| Compound | Space group | System | Theory | Remark | Result |
|---|---|---|---|---|---|
| VN | P-6m2 | Cl trapped at a vacancy of N, Cl next to 6 V and 8 N | PBEsol on rescaled r2SCAN geometries | not checked against measurements; the lowest interstitial has a host atom off its site, which may take a high barrier to reach; in the undisturbed crystal it would dissolve less, bind to vacancies much more strongly and perhaps move faster; the small cell strains the interstitial, raising its energy | binding energy of interstitial Cl to the vacancy (positive if they attract, without zero-point energy) 8.13 eV; binding energy of interstitial Cl to the vacancy (positive if they attract, with zero-point energy from r2SCAN) 8.13 eV |
| niobium metal (Nb) | Im-3m, cubic | Cl–vacancy complex, Cl next to 5 Nb | PBEsol on rescaled r2SCAN geometries | not checked against measurements | binding energy of interstitial Cl to the vacancy (positive if they attract, without zero-point energy) 2.84 eV; binding energy of interstitial Cl to the vacancy (positive if they attract, with zero-point energy from r2SCAN) 2.87 eV |
| PtAl2 | Fm-3m | Cl trapped at a vacancy of Al, Cl next to 4 Pt and 6 Al | DFT-r2SCAN | not checked against measurements; the lowest interstitial has a host atom off its site, which may take a high barrier to reach; in the undisturbed crystal it would dissolve less, bind to vacancies much more strongly and perhaps move faster | binding energy of interstitial Cl to the vacancy (positive if they attract, without zero-point energy) 0.63 eV; binding energy of interstitial Cl to the vacancy (positive if they attract, with zero-point energy) 0.63 eV |